DFT results

HSE06 run on orthorhombic TiSnSe4 (space group P222_1, No. 17) finished: computed band gap = 1.92 eV
HSE06 run on Be2Sn2P3As (space group C2), -2.4% biaxial strain in the (001) plane finished: computed band gap = 1.35 eV